DFT results

transition-state theory on r2SCAN+rVV10 gives the reaction O-H* + Hf(NO3)4 → O-Hf(NO3)3* + HNO3 on β-Si3N4(0001) surface with OH and NH densities of 6.0 and 6.0 nm⁻², respectively (1.50 nm² supercell, gas pressure 10 Pa) (remark: this method missed its lab check on sticking probabilities; the slab has a lower form) a base-10 logarithm of the reverse rate coefficient in s⁻¹ at 250 °C of 12.8 and a log10 of the reactive sticking coefficient at 250 °C of -1.0. transition-state theory on r2SCAN+rVV10 gives the reaction MoO2Cl2 → MoO2Cl2* (between the inhibitors) at a full inhibitor layer of aniline (bound by aniline → C6H6N* + ½ H2; 4.5 per nm²) on clean (100)-oriented TiN surface (1.78 nm² supercell, gas pressure 10 Pa) (remark: not checked against measurements; from a constrained structure, not a true saddle; the top may be a constrained point on the way into the layer; with estimated vibrations) a base-10 logarithm of the reverse rate coefficient in s⁻¹ at 400 °C of -12.8 and a log10 of the reactive sticking coefficient at 400 °C of -10.9. transition-state theory on rev-vdW-DF2//r2SCAN+rVV10 gives the reaction Hf(NMe2)4 → C8H23HfN4* + H* (by C-H scission; Hf(NMe2)4 = tetrakis(dimethylamido)hafnium) at a full inhibitor layer of methanesulfonic acid (bound by MeSO3H → CH3SO3* + ½ H2; 6.1 per nm²), less one molecule per cell, on bare W(110) (1.48 nm² cell, gas at 10 Pa) (remark: not checked against measurements; a lower path may exist; a product has no bond to the surface, and might desorb; an unconfirmed saddle; the inhibitors move aside, over an unknown barrier; with estimated vibrations) a base-10 logarithm of the reverse rate coefficient in s⁻¹ at 250 °C of 0.5. transition-state theory on rev-vdW-DF2//r2SCAN+rVV10 gives the reaction [C4H4N]* + HfCl4 → Cl* + [C4H4N]HfCl3 at a full inhibitor layer of pyrrole (bound by pyrrole + OH* → C4H4N* + H2O; 3.3 per nm²) on amorphous HfO2 surface bearing 6.7 OH groups per nm² (1.19 nm² supercell, gas pressure 10 Pa) (remark: not checked against measurements; from a constrained structure, not a true saddle; in the adsorbed product the ligand only bridges to the surface; one patch of a glass that a learned potential made; other bonds change too; the products lie above the transition state; with estimated vibrations) a base-10 logarithm of the reverse rate coefficient in s⁻¹ at 250 °C of 8.3. transition-state theory on optB88-vdW//r2SCAN+rVV10 gives the reaction RuO4 → RuO3* + O* at a full inhibitor layer of ethanethiol (bound by EtSH → C2H5S* + ½ H2; 6.3 per nm²), less one molecule per cell, on clean (0001) surface of ruthenium (1.57 nm² supercell, gas pressure 10 Pa) (remark: not checked against measurements; an unconfirmed saddle; the inhibitors move aside, over an unknown barrier; with estimated vibrations) a base-10 logarithm of the reverse rate coefficient in s⁻¹ at 250 °C of 3.6 and a log10 of the reactive sticking coefficient at 250 °C of 0.0. transition-state theory on rev-vdW-DF2//r2SCAN+rVV10 predicts that the reaction Ru(EtCp)(NC4H4) → C11H12NRu* + H* (by C-H scission; Ru(EtCp)(NC4H4) = (ethylcyclopentadienyl)(pyrrolyl)ruthenium) on clean (0001) surface of cobalt (0.84 nm² supercell, gas pressure 10 Pa) (remark: this method missed its lab check on sticking probabilities; a higher saddle may lie on the way; crowded by its periodic images; with estimated vibrations) has a base-10 logarithm of the reverse rate coefficient in s⁻¹ at 250 °C of 8.4 and a log10 of the reactive sticking coefficient at 250 °C of 0.0. transition-state theory on r2SCAN+rVV10 predicts that the reaction O-H* + WOCl4 → O-WOCl3* + HCl on amorphous Al2O3 with 7.2 OH per nm² (1.11 nm² cell, gas at 10 Pa) (remark: this method missed its lab check on sticking probabilities; a higher saddle may lie on the way; one patch of a glass that a learned potential made; other bonds change too; the slab has a lower form) has a base-10 logarithm of the reverse rate coefficient in s⁻¹ at 250 °C of 8.4 and a log10 of the reactive sticking coefficient at 250 °C of 0.0. transition-state theory on r2SCAN+rVV10 predicts that the reaction [C3H5O]* + MoCl5 → Cl* + [C3H5O]MoCl4* at a full inhibitor layer of acetone (bound by acetone → C3H5O* + ½ H2; 4.6 per nm²) on clean (110) surface of molybdenum (1.54 nm² supercell, gas pressure 10 Pa) (remark: not checked against measurements; each molecule is taken to wait as the bound ion; from a constrained structure, not a true saddle; the top may be a constrained point on the way into the layer; with estimated vibrations) has a base-10 logarithm of the reverse rate coefficient in s⁻¹ at 400 °C of 9.4. transition-state theory on rev-vdW-DF2//r2SCAN+rVV10 predicts that the reaction Mo(cht)(CO)3 → C10H7MoO3* + H* (by C-H scission; Mo(cht)(CO)3 = tricarbonyl(cycloheptatriene)molybdenum) on clean (001) surface of C54-type TiSi2 (1.57 nm² supercell, gas pressure 10 Pa) (remark: this method missed its lab check on sticking probabilities; a lower path may exist; a lower, reacted state exists; other bonds change too; the slab has a lower form) has a base-10 logarithm of the reverse rate coefficient in s⁻¹ at 250 °C of 10.2 and a log10 of the reactive sticking coefficient at 250 °C of 0.0. transition-state theory on optB88-vdW//r2SCAN+rVV10 predicts that the reaction O-H* + Hf(NMe2)4 → O-Hf(NMe2)3* + HNMe2 (Hf(NMe2)4 = tetrakis(dimethylamido)hafnium) at a full inhibitor layer of (3-aminopropyl)triethoxysilane (bound by APTES + H* → SiC7H18NO2* + C2H6O; 1.4 per nm²), less one molecule per cell, on amorphous SiO2 surface bearing 4.1 OH groups per nm² (1.45 nm² supercell, gas pressure 10 Pa) (remark: not checked against measurements; from a constrained structure, not a true saddle; one patch of a glass that a learned potential made; the slab has a lower form; with estimated vibrations) has a base-10 logarithm of the reverse rate coefficient in s⁻¹ at 250 °C of 3.2 and a log10 of the reactive sticking coefficient at 250 °C of 0.0. transition-state theory on rev-vdW-DF2//r2SCAN+rVV10 gives the reaction C4H9S* + NH3 → BuSH + NH2* at a full inhibitor layer of butanethiol (bound by BuSH → C4H9S* + ½ H2; 6.1 per nm²) on clean (111) surface of copper (1.48 nm² supercell, gas pressure 10 Pa) (remark: r2SCAN+rVV10 missed its lab check on layers' densities and losses; a higher saddle may lie on the way) a base-10 logarithm of the reverse rate coefficient in s⁻¹ at 250 °C of 12.8 and a log10 of the reactive sticking coefficient at 250 °C of -19.1.